Simulation summary

Calculations on ordered BaAl₀.₂₅Ga₀.₇₅SiH (P3m1) with MACE-MPA-0 (machine-learned potential) yield a bulk elastic modulus of 49 GPa.

With DFT (PBEsol), we obtain for HfWO4 (P21) a min. W–1NN distance of 2.002 Å and a longest W–neighbour distance in the first coordination sphere of 2.138 Å.

With DFT (PBEsol), we obtain for SnHfS₄ (P3̄m1) a calculated minimum direct energy gap of 1.608 eV.

With DFT (PBEsol), we obtain for Mn₂BaAs₂ (I4/mmm) (-0.5% (001) biaxial strain) a V/N of 20.8 Å^3/atom.

With SevenNet-l3i5 (machine-learned potential), we obtain for RuCo5 (P-3m1) (-3.6% biaxial strain in the (0001) plane, other dimensions held) a total energy per atom referenced to zero strain of 43.46 meV per atom and an average in-plane stress (tensile positive) of -16.49 GPa.

Calculations on ScS (Fm3̄m) (at the lattice parameters of LaS) with DFT (PBE) yield a DOS near E_F (about ±0.2 eV) of 0.988 states/eV per atom, an average electron speed at the Fermi level of 4.295 10⁵ m/s, a direction-averaged Drude plasma frequency of 4.522 eV and a ⟨ρλ⟩ (orientational average) of 11.17 10⁻¹⁶ Ω m².

Calculations on SnTiBa₂O₆ (Fm3̄m) (under 6 GPa pressure) with hybrid DFT (HSE06) yield a calculated band gap of 4.80 eV.

With DFT (r2SCAN), we obtain for ordered MgS₀.₂₅Se₀.₇₅ (P6̄m2) a total (electronic + ionic) dielectric constant of 16.8.